6H-SiC (P63mc) by DFT-r2SCAN (remark: doubtful: it includes the strain energy of another functional's geometry) → energy relative to the R3m structure -0.24 meV/atom